{"formula": "adsorbed XeF₂ on bare Pt(111)", "case": "associative (non-dissociative) adsorption at 0.94 nm⁻²", "xc": "r2SCAN+rVV10", "remark": "a lower site may have been missed; at best metastable, as a reacted form is lower in r2SCAN+rVV10", "shortest adsorbate–surface F–Pt distance [Å]": 2.40, "largest change in xenon-fluorine bond length on adsorption [Å]": 0.074}